At the LAK level, TiCoIrAl (Pmmm, no. 47) (remark: doubtful: it includes the strain energy of another functional's geometry) shows an enthalpy of formation of -0.70 eV atom⁻¹. At the PBEsol+D3(BJ) level, Hg6SSe3Te2 (P3m1, no. 156) (remark: doubtful: it includes the strain energy of another functional's geometry) shows an enthalpy of formation of -0.11 eV atom⁻¹. At the MACE-MPA-0 (machine-learned potential) level, CdZn3Se4 (P-43m, no. 215) shows an enthalpy of formation of -0.69 eV atom⁻¹. According to PET-MAD-S 1.6 (machine-learned potential), CsAsI4 (Cmmm, no. 65) has an enthalpy of formation of -0.78 eV atom⁻¹. At the TPSS level, Ga3Al2Sb5 (C2, no. 5) (remark: doubtful: it includes the strain energy of another functional's geometry) shows an enthalpy of formation of -0.13 eV atom⁻¹. At the DFT-PBE level, C15 yttrium dialuminide (remark: doubtful) shows an enthalpy of formation of -0.54 eV atom⁻¹. Experimentally, YAl2 (Fd-3m) has a formation enthalpy of -151 kJ/mol (298 K). According to DFT-PBEsol, LiFeSbO4 (Pnma, no. 62) (remark: not the ground state) has an enthalpy of formation of -1.36 eV atom⁻¹. At the SCAN level, HfW3Se8 (P1, no. 1) (remark: doubtful: it includes the strain energy of another functional's geometry) shows an enthalpy of formation of -0.22 eV atom⁻¹. At the DFT-PBEsol level, Li2HgBi (F-43m, no. 216) shows an enthalpy of formation of -0.28 eV atom⁻¹. According to DFT (LDA), Mg2CdZnTe4 (Pm, no. 6) (remark: doubtful: it includes the strain energy of another functional's geometry) has an enthalpy of formation of -0.59 eV atom⁻¹. At the PET-OMAD-S (machine-learned potential) level, ScAlN2 (I41/amd, no. 141) shows an enthalpy of formation of -1.62 eV atom⁻¹. According to vdW-DF-cx, Sn3CGe2 (Cm) has an enthalpy of formation of 0.46 eV atom⁻¹. At the SevenNet-l3i5 (machine-learned potential) level, In4AlP5 (R3m, no. 160) shows an enthalpy of formation of -0.29 eV atom⁻¹. At the DFT-PBEsol level, CuZnTlSb2 (Pmmm) (remark: doubtful: it includes the strain energy of another functional's geometry) shows an enthalpy of formation of 0.18 eV atom⁻¹. According to DFT-r2SCAN, V4C2AsCl (P-6m2, no. 187) has an enthalpy of formation of -0.64 eV atom⁻¹. According to DFT-PBE, BaCaFeNbO6 (F-43m, no. 216) has an enthalpy of formation of -2.48 eV atom⁻¹.